Computed values

B2 TiRu
functional: PBEsol
lattice constant a: 3.045 Å
density: 8.764 g/cm³
mean distance to the nearest neighbour: 2.637 Å
experiment: a = 3.06 Å (CsCl type)

SnSiO4 [#82]
functional: PBEsol
remark: without LO-TO splitting
highest zone-center phonon frequency: 938 cm⁻¹